* monoclinic Sc3Se2S2 [No. 12]: DFT (PBEsol) Debye temperature from elastic constants 404.2 K